r²SCAN run on monoclinic silver zirconium telluride (Ag2ZrTe3) (space group C2/m, no. 12) finished: crystal density = 6.66 g/cm3, signed distance to the hull of all other phases (positive above) = 0 meV per atom, E_coh per atom = 3.62 eV per atom
r2SCAN+rVV10 run on trigonal ZnB2C8N8 (space group P-3m1, no. 164) finished: crystal density = 1.73 g/cm3, signed distance to the hull of all other phases (positive above) = 556 meV per atom, E_coh per atom = 5.80 eV per atom
r²SCAN run on orthorhombic iron rhodium silicide (Fe2Rh5Si) (space group Pbam, no. 55) finished: magnetic moment = 1.2 μB per atom
r²SCAN run on (101)-oriented tetragonal Cu3SiSe4 surface (space group I-42m, no. 121), slab: large finished: H2O adsorption energy (r2SCAN) = -0.70 eV, NH3 adsorption energy (r2SCAN) = -1.02 eV, r²SCAN relative adsorption energy ΔΔE_ads(H2O − NH3) = 0.316 eV
r²SCAN run on orthorhombic scandium iridium silicide (Sc3IrSi3) (space group Pnma, no. 62), (102) surface plane finished: specific surface energy = 1.7 J m⁻²
r2SCAN+rVV10 run on wurtzite ZnTe (space group P63mc, no. 186) finished: particle flatness (Wulff model) = 1, weighted surface energy of the Wulff shape = 0.468 J m⁻² [experimental value: ZnTe (F-43m): surface energy = 0.56 J/m² ((110) face, fracture energy, fracture experiments)]
RPA on RPBE's orbitals, for r2SCAN+rVV10's lowest face run on cubic La-Bi compound LaBi (space group Fm-3m, no. 225) finished: surface energy γ (RPA) = 0.64 J m⁻²
r²SCAN run on triclinic strontium zirconium ruthenium oxide (Sr8Zr7RuO24) (space group P-1, no. 2), (02-1) surface plane finished: E_vac − E_VBM = 3.2 eV
r²SCAN run on Ge7Si (space group P-43m) finished: shear modulus = 57 GPa, E = 137 GPa
r2SCAN+rVV10 run on PtBrCl (space group R-3m), (01-12) surface finished: specific surface energy = 0.2 J m⁻²
r²SCAN run on monoclinic vanadium oxide (V2O3) (space group C2/c, no. 15) finished: crystal density = 5.02 g/cm3, signed distance to the hull of all other phases (positive above) = -38 meV per atom, E_coh per atom = 6.23 eV per atom, DOS at the Fermi level = 0.44 per eV per atom [experimental value: cohesive energy = 6.1761 eV per atom (monoclinic, 0 K); V2O3 (R-3c): density = 4.87 g/cm³ (293 K)]
r²SCAN run on tetragonal barium strontium scandium oxide (Ba2SrSc2O6) (space group I4/mmm, no. 139) finished: formation energy = -3.4 eV per atom